Computed values

When reacted trifluoroacetylacetone (enol) (split into C5H4F3O2 (with no bond to the surface) and H (on N)) on β-Si3N4(0001) with 6.0 NH2 and 6.0 NH per nm² (coverage 0.67 per nm²) is calculated with r2SCAN on r2SCAN+rVV10 geometries (remark: other products may be lower), the shift of the vacuum level by the adsorbate (relative to the adsorbate-free surface) is 0.76 eV.

When reacted SiH2Cl2 (split into ClH2Si (on O) and Cl (on Zn)) on hydroxylated w-ZnO(0001) with a bridging OH coverage of 5.6 nm⁻² (adsorption density 0.92 nm⁻²) is calculated with r2SCAN on r2SCAN+rVV10 geometries (remark: the slab has an unscreened polarization field; other products may be lower), the shift of the vacuum level by the adsorbate (relative to the adsorbate-free surface) is 1.56 eV.

We ran r2SCAN on r2SCAN+rVV10 geometries on intact adsorbed hexafluoroacetylacetone (enol) on clean In2O3(111) (bixbyite, space group Ia-3) (adsorption density 0.56 nm⁻²) and found that its shift of the vacuum level by the adsorbate (relative to the adsorbate-free surface) is 0.35 eV.

When intact adsorbed HfCl4 on fluorinated (101) surface of anatase TiO2 carrying 5.2 terminal (singly bonded) and 5.2 bridging F per nm² (adsorption density 0.86 nm⁻²) is calculated with r2SCAN on r2SCAN+rVV10 geometries, the shift of the vacuum level by the adsorbate (relative to the adsorbate-free surface) is 0.62 eV.

We ran r2SCAN on r2SCAN+rVV10 geometries on intact adsorbed EtSH on clean In0.5Ga0.5As(110) slab (adsorption density 0.69 nm⁻²) (remark: the alloy is an ordered stand-in) and found that its shift of the vacuum level by the adsorbate (relative to the adsorbate-free surface) is -0.50 eV.

When the adsorbed product of the step O-Mn(EtCp)* + HCOOH → O-Mn(O2CH)* + EtCpH (earlier: Mn(EtCp)2 binds at O-H and loses EtCp as EtCpH) on α-cristobalite SiO2 (101) with silanol number αOH = 4.9 nm⁻² (single silanols) (adsorption density 0.61 nm⁻²) is calculated with r2SCAN on r2SCAN+rVV10 geometries (remark: the product may have lower forms), the shift of the vacuum level by the adsorbate (relative to the adsorbate-free surface) is -0.24 eV.

We ran r2SCAN on r2SCAN+rVV10 geometries on reacted H2S (split into SH (on Hf) and H (on O)) on hydroxylated (-111) surface of monoclinic HfO2 (2.3 terminal OH/nm², 2.3 bridging OH/nm², 2.3 H2O/nm²) (adsorption density 0.76 nm⁻²) (remark: other products may be lower) and found that its shift of the vacuum level by the adsorbate (relative to the adsorbate-free surface) is 0.31 eV.